Calculated properties

PtIn5 in I4/mcm, neutral indium vacancy (V(In)) (9-fold site), 24-atom supercell by DFT (PBEsol) (remark: doubtful) => D(E) averaged from about 0.4 eV below to about 0.4 eV above E_F 0.351 states/eV per atom
Zr3Fe in P4/mmm, substitutional manganese on the iron site (Mn(Fe)), 1 in every 8 substituted by DFT (PBEsol) => D(E) averaged from about 0.4 eV below to about 0.4 eV above E_F 1.143 states/eV per atom, spin polarisation in the vicinity of the Fermi level 1.64 %, total magnetic moment per cell 2.714 μB, maximum local spin moment 0.734 μB
Zr6AuSn2 in P31m, neutral Au-on-Sn antisite, 27-atom cell by r2SCAN+D3(BJ)+SOC => D(E) averaged from about 0.4 eV below to about 0.4 eV above E_F 1.009 states/eV per atom
Sr5Cu3 in Fmmm, substitutional zinc on the copper site (Zn(Cu)) (8-fold site), 1 in every 12 substituted by WC => D(E) averaged from about 0.4 eV below to about 0.4 eV above E_F 0.685 states/eV per atom
ZrTi2N3 in P-3m1, neutral interstitial hydrogen atom (H(i)), 48-atom supercell by GAM => D(E) averaged from about 0.4 eV below to about 0.4 eV above E_F 0.405 states/eV per atom
MnCo3Ga2 in Cmmm by r2SCAN+rVV10 => D(E) averaged from about 0.4 eV below to about 0.4 eV above E_F 0.677 states/eV per atom, spin polarisation in the vicinity of the Fermi level -6.77 %, maximum local spin moment 3.354 μB
TiAlV2C4 in P-1, neutral vanadium vacancy (Vac(V)), 32-atom supercell by r2SCAN meta-GGA => D(E) averaged from about 0.4 eV below to about 0.4 eV above E_F 0.275 states/eV per atom
C38-type manganese aluminum germanide, neutral aluminum-on-germanium antisite (Al(Ge)), 24-atom supercell by r2SCAN meta-GGA => D(E) averaged from about 0.4 eV below to about 0.4 eV above E_F 0.345 states/eV per atom, spin polarisation in the vicinity of the Fermi level 20.99 %, total magnetic moment per cell 17.98 μB, maximum local spin moment 2.505 μB
Y6C2N in C2/m, neutral carbon-on-nitrogen antisite (C(N)), 36-atom supercell by DFT (PBEsol) => D(E) averaged from about 0.4 eV below to about 0.4 eV above E_F 0.812 states/eV per atom
CaMg8Y3 in P3m1 by TASK => D(E) averaged from about 0.4 eV below to about 0.4 eV above E_F 0.655 states/eV per atom
Zr2PtPdAlGa in Amm2 by DFT (PBEsol) => D(E) averaged from about 0.4 eV below to about 0.4 eV above E_F 0.568 states/eV per atom, enthalpy of mixing ΔH_mix from the P-6m2 end members Zr2PtPdGa2 and Zr2PtPdAl2 9.467 meV per atom
TiAl2 in I4_1/amd, substitutional germanium on the aluminum site (Ge(Al)) (next to 6 Al and 6 Ti), 1 in every 16 substituted by r2SCAN+SOC => D(E) averaged from about 0.4 eV below to about 0.4 eV above E_F 0.438 states/eV per atom
CaPd2Ga3 in P6/mmm, substitutional yttrium on the calcium site (Y(Ca)), 1 in every 6 substituted by DFT (PBEsol) => D(E) averaged from about 0.4 eV below to about 0.4 eV above E_F 0.428 states/eV per atom
La5CSe4 in I4, neutral interstitial hydrogen atom (H(i)), 40-atom supercell by HISS => D(E) averaged from about 0.4 eV below to about 0.4 eV above E_F 0.371 states/eV per atom
CaCu4P2 in R-3m, substitutional lead on the copper site (Pb(Cu)) (6-fold site), 1 in every 16 substituted by DFT-LDA => D(E) averaged from about 0.4 eV below to about 0.4 eV above E_F 0.188 states/eV per atom
Mn2AlSi in P4/mmm, substitutional antimony on the silicon site (Sb(Si)), 1 in every 8 substituted by DFT (PBEsol) => D(E) averaged from about 0.4 eV below to about 0.4 eV above E_F 0.939 states/eV per atom, spin polarisation in the vicinity of the Fermi level -59.24 %, total magnetic moment per cell 19.17 μB, maximum local spin moment 1.286 μB
RuSb (010) in Pnma, t_film = 3.8 Å by DFT (PBEsol) => D(E) averaged from about 0.4 eV below to about 0.4 eV above E_F 1.183 states/eV per atom
Ru2Ni5Ge2Si2 in P3m1 by v2-sregTM => D(E) averaged from about 0.4 eV below to about 0.4 eV above E_F 0.582 states/eV per atom
Hf3Ge2 in P4/mbm by r2SCAN meta-GGA => D(E) averaged from about 0.4 eV below to about 0.4 eV above E_F 0.601 states/eV per atom
T2-Ta5B2Si, neutral tantalum vacancy (V(Ta)) (4-fold site), 32-atom supercell by rev-vdW-DF2 => D(E) averaged from about 0.4 eV below to about 0.4 eV above E_F 0.317 states/eV per atom
YbPdCu4 in F-43m by MVS => D(E) averaged from about 0.4 eV below to about 0.4 eV above E_F 0.274 states/eV per atom
Sc8GeAs5 in I-4, substitutional antimony on the arsenic site (Sb(As)) (site 1 of 2), 1 in every 10 substituted by DFT-LDA => D(E) averaged from about 0.4 eV below to about 0.4 eV above E_F 0.874 states/eV per atom
Hf6Ti6Al3In in Fmm2 by MS-PBEl => D(E) averaged from about 0.4 eV below to about 0.4 eV above E_F 0.938 states/eV per atom
HfZrTi2N4 in R-3m, substitutional oxygen on the nitrogen site (O(N)) (next to 3 Hf and 3 Ti), doped with 6.25% oxygen by HSE12 => D(E) averaged from about 0.4 eV below to about 0.4 eV above E_F 0.286 states/eV per atom
Fe5Si3 in P6_3/mcm, substitutional titanium on the iron site (Ti(Fe)) (15-fold site), 1 in every 20 substituted by r2SCAN+rVV10 => D(E) averaged from about 0.4 eV below to about 0.4 eV above E_F 0.556 states/eV per atom, spin polarisation in the vicinity of the Fermi level -38.74 %, total magnetic moment per cell 36.07 μB, maximum local spin moment 2.882 μB
Hf5Ga2N3 in R-3m, neutral gallium-on-nitrogen antisite (Ga(N)) (site 1 of 2), 40-atom supercell by r2SCAN meta-GGA => D(E) averaged from about 0.4 eV below to about 0.4 eV above E_F 0.335 states/eV per atom
ZrPtSe2Te2 in P3m1, neutral Te vacancy (site 4 of 4), 36-atom cell by HSE06 hybrid DFT (remark: doubtful) => D(E) averaged from about 0.4 eV below to about 0.4 eV above E_F 0.235 states/eV per atom
Hf3Ti4N7 in R3m, substitutional oxygen on the nitrogen site (O(N)) (site 1 of 7), doped with 14.3% oxygen by HSE06 hybrid DFT => D(E) averaged from about 0.4 eV below to about 0.4 eV above E_F 0.334 states/eV per atom
Hf6CuGa2 in P-62m, neutral Ga-on-Hf antisite (14-fold site), 27-atom cell by r2SCAN meta-GGA => D(E) averaged from about 0.4 eV below to about 0.4 eV above E_F 0.761 states/eV per atom
Cs2Zn7CdP2As4 in Fmm2 by DFT (PBEsol) => D(E) averaged from about 0.4 eV below to about 0.4 eV above E_F 0.097 states/eV per atom, enthalpy of mixing ΔH_mix from the P4/mmm end members CsZn4PAs2 and CsCd4PAs2 10.86 meV per atom
Ti5MoCu2 in I4/mmm by DFT (PBEsol) => D(E) averaged from about 0.4 eV below to about 0.4 eV above E_F 1.300 states/eV per atom
TaNb3Ru2 in Amm2 by vdW-DF3-opt2 (remark: doubtful: the average over energy may be far from the value at the Fermi level itself, and can even change the other way) => D(E) averaged from about 0.4 eV below to about 0.4 eV above E_F 0.874 states/eV per atom